DFT results

Q: What does DFT (r2SCAN) give for Nb₂Ru₅SiB₂ (P4/mbm, No. 127)?
A: The mean atoms-in-molecules (AIM) basin volume for Nb is 12.4 Å³, the mean atoms-in-molecules (AIM) basin volume for Ru is 15.0 Å³, the mean atoms-in-molecules (AIM) basin volume for Si is 10.7 Å³ and the mean atoms-in-molecules (AIM) basin volume for B is 7.2 Å³.

Task: estimate the DFT (r2SCAN) result for BaAcF₅ (C2/c, No. 15).
Answer: V/N 17.4 Å3/atom

Task: estimate the DFT (r2SCAN) result for Sr2Cu4Ge3Si (P-4m2).
Answer: plasma energy ħω_p 5.49 eV, v_F,rms 7.60 ×10⁵ m/s, product of resistivity and mean free path 12.7 ×10⁻¹⁶ Ω m², smallest principal plasma frequency 4.40 eV, max. plasma freq. 5.97 eV and ρλ along the most favorable axis 10.7 ×10⁻¹⁶ Ω m²

Q: What does r2SCAN+rVV10 give for beta-TeO2 (Pbca)?
A: The modulus of rigidity is 21.3 GPa, the E is 53.2 GPa, the Poisson's ratio σ is 0.25, the D_calc is 5.78 g/cm^3, the K is 28.5 GPa and the universal anisotropy index A^U is 3.0.
Measurements on it find a density of 5.91 g/cm³ (orthorhombic, 273 K) and a bulk modulus of 51.3 GPa (orthorhombic). Measurements on TeO2 (P41212) find a Young's modulus of 45 GPa. Measurements on TeO2 (tetragonal, P41212) find a shear modulus of 20.42 GPa (293 K, Hill average from single-crystal constants, ultrasonic pulse) and a Poisson's ratio of 0.31 (298 K, Hill average from single-crystal constants, ultrasonic pulse).

Task: estimate the DFT (r2SCAN) result for Ag₆SeF₁₂ (R3̄, No. 148).
Answer: magnetization 0.082 T and Fermi-level spin polarization -100 %

Q: What does r2SCAN+U+rVV10 give for CrF₅ (Pnma, No. 62)?
A: The minimum Cr–F interatomic distance is 1.70 Å.

Task: estimate the r2SCAN+rVV10 result for TlSmSe₂ (R3̄m, No. 166).
Answer: m* of holes parallel to the (001) plane 0.40 m₀ and hole effective mass along the c axis 0.18 m₀

Task: estimate the DFT (r2SCAN) result for Dy₃Tl₅ (Cmcm, No. 63).
Answer: PDOS(E_F) of dysprosium 5d orbitals per eV per atom of Dy 0.70, PDOS(E_F) of thallium 6s orbitals per eV per atom of Tl 0.035 and PDOS(E_F) of thallium 6p orbitals per eV per atom of Tl 0.28